{"compound": "MgHg2Cd2Se5", "space_group": "I-4m2", "method": "r2SCAN+rVV10 and r2SCAN", "maximum thickness-shear-mode (TSM) coupling coefficient k² [%]": 3.4, "maximum effective transverse piezoelectric coefficient e31,f [C/m2]": 0.35, "highest figure of merit for piezoelectric energy harvesting [GPa]": 1.0}